Simulation summary

Crystal	Space group	System	Functional	Remark	Result
Sr₃Al₃Ge₂SbO₁₄	P321	V_Sb, in the growth that favours it most	r²SCAN with HSE06 band edges	further charges may be stable	formation energy with Fermi level at valence band top (charge -3) 15.54 eV; formation energy with Fermi level at valence band top (charge -4) 18.11 eV; formation energy with Fermi level at valence band top (charge -5) 22.39 eV
KAgHfTe2Se	P21/m	Ba on K's site	r²SCAN+rVV10 with HSE06 band edges	-	transition level above valence band (+1/0) 0.59 eV; transition level below conduction band (+1/0) 0.03 eV
C₆H₃Cl₂OTl	P2₁/c	V_Tl	r²SCAN+rVV10 with HSE06 band edges	further charges may be stable	transition level above valence band (0/-1) 1.20 eV; transition level below conduction band (0/-1) 2.59 eV
Rb₂Pd₃Se₄	Fddd	Pd_Rb	r²SCAN+rVV10 with HSE06 band edges	further charges may be stable	unpaired electrons (charge 0) 1; unpaired electrons (charge -1) 0.00
Sc3Ga5O12	Ia-3d	Ga on Sc's site	r²SCAN with HSE06 band edges	-	zero phonon line (hole capture at charge -2) 4.35 eV; relaxation energy (hole capture at charge -2) 1.32 eV; mean phonon energy (hole capture at charge -2) 47 meV; lower bound on the Huang Rhys factor (hole capture at charge -2) 28.3; classical barrier to nonradiative capture (hole capture at charge -2) 1.74 eV; emission peak if radiative (hole capture at charge -2) 3.03 eV
Sc₂GeO₅	C2/c	(110) surface plane, top layer O, then 2 O	r2SCAN meta-GGA	-	surface energy 1.41 J/m²
Na₂UO₂(BO₃)	Cmcm	(100) surface plane, top layer Na (out of NaO), then O (out of NaO) and UO₃B, from the bulk band edges	r²SCAN+U	-	electron affinity -0.02 eV
NbO₂	I4₁/a	(101) surface plane, top layer 2 O, then 2 O and Nb	r2SCAN meta-GGA	-	work function 3.90 eV
Y3CuSiS7	P63	N on S's site, site 6c at 0.11 0.58 0.74	DD-RSH-CAM	-	transition level above valence band (+1/0) 0.82 eV; transition level below conduction band (+1/0) 2.30 eV; transition level above valence band (0/-1) 0.93 eV; transition level below conduction band (0/-1) 2.19 eV
tetragonal SnO	-	interstitial sodium diffusion, q = +1	r2SCAN meta-GGA	this method missed its lab check	migration barrier (within the (0 0 1) plane) 0.56 eV
thortveitite-type In₂Si₂O₇	-	Cl_O, site 2c at 0 0 0.5	r²SCAN with HSE06 band edges	further charges may be stable	transition level above valence band (+1/0) 4.64 eV; transition level below conduction band (+1/0) 0.07 eV
CuC₄ONH₇Cl	C2/m	(100) surface plane, top layer O (out of CuC₂ONH₂), then H (out of 3 H), C, CH₂, 2 H (out of 3 H), CuC₂NH₂ (out of CuC₂ONH₂) and 2 Cl, from the bulk band edges	r²SCAN+rVV10	-	ionization potential 5.39 eV
K₃Ho(PO₄)₂	P2₁/m	(10-1) surface plane, top layer 3 O, then K	r2SCAN meta-GGA	4f levels left out	filled surface states above valence top 0.25 eV; empty surface states below conduction bottom 1.18 eV; tensile surface stress averaged over directions 1.1 N/m
chalcopyrite MgGeAs₂	-	O_As	r²SCAN with HSE06 band edges	-	transition level above valence band (+1/0) 0.02 eV; transition level below conduction band (+1/0) 1.49 eV; transition level above valence band (0/-1) 0.71 eV; transition level below conduction band (0/-1) 0.80 eV
Pb₉O₄Br₁₀	P4/n	(001) surface plane, top layer a half layer of Br, then 5 Br	r²SCAN+rVV10	-	outer atoms move out from slab middle (Br) -0.20 Å
La₀.₂₆₇Sn₀.₇₃₃Te	Fm-3m	random-alloy phase	r²SCAN+rVV10	The cell didn't keep the structure that is given, since its atoms moved up to 1.9 Å from their sites, so its values are those of a distorted form	volume 34.1 Å³ per atom